Calculated properties

hexagonal La2O3, Co_La center, charge +2, spin 3, about Cs symmetry, nucleus: Co with 4 O at 1.79 to 1.84 Å, part of the defect and with the most spin by PBEsol on HSE06 geometries (remark: not checked against measurements; a lower, rearranged state exists; not a gapped ground state in this method) -> e²Qq/h (⁵⁹Co) 65.9 MHz
monoclinic ZrO2 (space group P21/c, #14), Co_Zr center, charge +1, spin 2, about C1 symmetry, nucleus: Co with 6 O at 1.73 to 2.19 Å, part of the defect and with the most spin by r2SCAN on HSE06 geometries (remark: not checked against measurements; a lower, rearranged state exists; the ground state is unsure) -> e²Qq/h (⁵⁹Co) 134 MHz
bixbyite In2O3 (space group Ia-3), Co on In's site, charge -1, spin 3/2, on the In site with 6 O at a mean 2.19 Å, about C2 symmetry, nucleus: Co with 6 O at 2.09 to 2.24 Å, part of the defect and with the most spin by r2SCAN on HSE06 geometries (remark: not checked against measurements) -> e²Qq/h (⁵⁹Co) 64.0 MHz
corundum (Al2O3), Co_i center, charge 0, spin 1/2, about C1 symmetry, nucleus: Co with 4 O at 1.91 to 2.24 Å and 1 Al at 2.07 Å, part of the defect and with the most spin by r2SCAN on HSE06 geometries (remark: not checked against measurements; this charge is never the stable one) -> e²Qq/h (⁵⁹Co) -117 MHz